DFT results

compound, symmetry, system, functional, remark, isotropic ²⁹Si hyperfine coupling a [MHz], axial ²⁹Si hyperfine coupling b (A∥ = a + 2b) [MHz]
4H-SiC, P63mc, "Be on Si's site next to S on C's site, 4H polytype, charge +1, spin 1/2, on the hexagonal site of Si and the quasi-cubic site of C, about C1 symmetry, nucleus: Si with 4 C at 1.87 to 1.90 Å, 1.87 Å from the atom with the most spin", PBEsol on HSE06 geometries, the isotropic part lacks core polarization, 12.8, -1.02
diamond cubic silicon, Fd-3m, "gold–lithium defect pair (Au_Si–Li_i), charge -1, spin 1/2, about C1 symmetry, nucleus: Si with 4 Si at 2.36 to 2.37 Å, 5.85 Å from the atom with the most spin", DFT-HSE06, the isotropic part lacks core polarization, -24.4, -3.84